Task: estimate the ωB97M-V//r²SCAN+rVV10 result for the reaction Hf(NEtMe)4 → HfC12H32N4(H)* (in which the surface's O-H bond parts, with what it took from the surface in brackets; Hf(NEtMe)4 = tetrakis(ethylmethylamido)hafnium) at a full inhibitor layer of acetylacetone (enol) (bound by Hacac + OH* → C5H7O2* + H2O; 3.3 per nm²), less one molecule per cell, on amorphous HfO$_{2}$ surface with an OH density of 6.7 nm⁻² (lateral cell area: 1.19 nm²) (remark: not checked against measurements; one patch of a glass that a learned potential made).
Answer: transition-state energy relative to the separated reactants 0.02 eV and change in transition-state energy on inhibition, inhibited minus uninhibited, most favourable site on each surface 1.67 eV

Q: What does optB88-vdW//r²SCAN+rVV10 give for the reaction Mo(CO)6 → Mo(CO)5* + CO* at a full inhibitor layer of 1,2,4-triazole (bound by triazole → C2H3N3*; 2.7 per nm²), less one molecule per cell, on clean (110) surface of tungsten (lateral cell area: 1.48 nm²) (remark: not checked against measurements; an unconfirmed saddle)?
A: The transition-state energy relative to the separated reactants is -3.63 eV, the activation barrier relative to the adsorbed state is 0.68 eV and the change in transition-state energy on inhibition, inhibited minus uninhibited, most favourable site on each surface is 0.87 eV.

Q: What does rev-vdW-DF2//r²SCAN+rVV10 give for the reaction O-H* + HfCp2Cl2 → O-Hf(C5H5)Cl2* + CpH (HfCp2Cl2 = dichlorobis(cyclopentadienyl)hafnium) at a full inhibitor layer of (dimethylamino)trimethylsilane (bound by SiMe3(NMe2) + H* → SiC3H9* + C2H7N; 2.8 per nm²) on amorphous SiO2 with 4.1 OH per nm² (1.45 nm² cell) (remark: not checked against measurements; a higher saddle may lie on the way; a spectator ligand has slipped on or left its metal; one patch of a glass that a learned potential made; the slab has a lower form)?
A: The transition-state energy relative to the separated reactants is 3.41 eV, the activation barrier relative to the adsorbed state is 3.97 eV and the change in transition-state energy on inhibition, inhibited minus uninhibited, most favourable site on each surface is 3.20 eV.

Q: What does optB88-vdW//r²SCAN+rVV10 give for the reaction AlMe3 → AlMe2* + Me* (AlMe3 = trimethylaluminium) at a full inhibitor layer of bis(dimethylamino)dimethylsilane (bound by SiMe2(NMe2)2 + H* → SiC4H12N* + C2H7N; 1.8 per nm²) on amorphous Al$_{2}$O$_{3}$ surface with an OH density of 7.2 nm⁻² (lateral cell area: 1.11 nm²) (remark: not checked against measurements; from a constrained structure, not a true saddle; one patch of a glass that a learned potential made; the slab has a lower form; the true top may be higher)?
A: The transition-state energy relative to the separated reactants is -0.31 eV, the activation barrier relative to the adsorbed state is 1.39 eV and the change in transition-state energy on inhibition, inhibited minus uninhibited, most favourable site on each surface is 0.87 eV.

Q: What does r²SCAN+rVV10 give for the reaction [C4H9S]* + Zr(NMe2)4 → NMe2* + [C4H9S]Zr(NMe2)3* (Zr(NMe2)4 = tetrakis(dimethylamido)zirconium) at a full inhibitor layer of butanethiol (bound by BuSH → C4H9S* + ½ H2; 6.1 per nm²) on clean (111) surface of copper (lateral cell area: 1.48 nm²) (remark: not checked against measurements; a higher saddle may lie on the way; a surface atom is drawn up, over an unknown barrier; an inhibitor lifts off the surface, over an unknown barrier; from a constrained structure, not a true saddle)?
A: The transition-state energy relative to the separated reactants is 2.65 eV and the activation barrier relative to the adsorbed state is 3.11 eV.

Task: estimate the r²SCAN+rVV10 result for the reaction MoF6 → MoF5* + F* at a full inhibitor layer of aniline (bound by aniline → C6H6N* + ½ H2; 4.5 per nm²) on clean TiN(100) (lateral cell area: 1.78 nm²) (remark: not checked against measurements; the top may be a constrained point on the way into the layer).
Answer: transition-state energy relative to the separated reactants 0.30 eV and change in transition-state energy on inhibition, inhibited minus uninhibited, most favourable site on each surface 4.87 eV

Q: What does optB88-vdW//r²SCAN+rVV10 give for the reaction MoOF4 → MoOF3* + F* at a full inhibitor layer of acetic acid (bound by AcOH + NH2* → C2H3O2* + NH3; 4.3 per nm²), less one molecule per cell, on a-Si$_{3}$N$_{4}$ surface bearing 4.3 NH$_{2}$ groups and 4.3 NH groups per nm² (lateral cell area: 1.16 nm²) (remark: not checked against measurements; from a constrained structure, not a true saddle; its edge-sharing tetrahedra may be unusually reactive; one patch of a glass that a learned potential made; the slab has a lower form; the true top may be higher)?
A: The transition-state energy relative to the separated reactants is -0.27 eV, the activation barrier relative to the adsorbed state is 0.97 eV and the change in transition-state energy on inhibition, inhibited minus uninhibited, most favourable site on each surface is 0.16 eV.

Q: What does optB88-vdW//r²SCAN+rVV10 give for the reaction RuO4 → RuO3* + O* at a full inhibitor layer of benzotriazole (bound by benzotriazole → C6H5N3*; 1.9 per nm²), less one molecule per cell, on clean (0001) surface of ruthenium (lateral cell area: 1.57 nm²) (remark: not checked against measurements; from a constrained structure, not a true saddle)?
A: The transition-state energy relative to the separated reactants is -4.56 eV and the change in transition-state energy on inhibition, inhibited minus uninhibited, most favourable site on each surface is 0.00 eV.

Q: What does optB88-vdW//r²SCAN+rVV10 give for the reaction MoO2Cl2 → MoO2Cl2* (between the inhibitors) at a full inhibitor layer of butylamine (bound by BuNH2 → C4H10N* + ½ H2; 5.9 per nm²) on clean (110) surface of molybdenum (lateral cell area: 1.54 nm²) (remark: not checked against measurements; the inhibitors move aside, over an unknown barrier; the top may be a constrained point on the way into the layer)?
A: The transition-state energy relative to the separated reactants is 1.48 eV.

Q: What does PBE0-D3(BJ) on r²SCAN+rVV10 geometries give for the reaction Si-N + H2O → Si-OH + H-N of one molecule with one Si-N bond in amorphous Si$_{52}$N$_{56}$H$_{16}$ (a model of Si-rich SiN:H at 13 at.% H concentration) (at one 1.75 Å bond picked for a low transition state, with the attacked Si bonded to 3 N and 1 Si, and the leaving N to 1 H and 2 Si at angles of 109° and 123° to the bond) (remark: barely checked against measurements; the glass is a bond-switching model; probably about 0.2 eV too low, to judge by coupled cluster on molecules; the attacked bond doesn't fully break)?
A: The TS energy (relative to the isolated molecule and bare glass) is 0.06 eV and the barrier to reaction from the molecule's energetically most favourable state beside the bond is 0.58 eV.

Task: estimate the PBE0-D3(BJ) on r²SCAN+rVV10 geometries result for the reaction Si-F + NH3 → Si-NH2 + HF of one molecule with one Si-F bond in fluorosilicate glass (SiOF) with 7% F (modelled as Si36F8O68) (at one 1.58 Å bond picked as typical, with the attacked Si bonded to F at 1.58, O at 1.61, O at 1.61 and O at 1.61 Å, and the leaving F to 1 Si) (remark: barely checked against measurements; the glass is a bond-switching model; probably about 0.2 eV too low, to judge by coupled cluster on molecules).
Answer: TS energy (relative to the isolated molecule and bare glass) 0.84 eV and barrier to reaction from the molecule's energetically most favourable state beside the bond 1.35 eV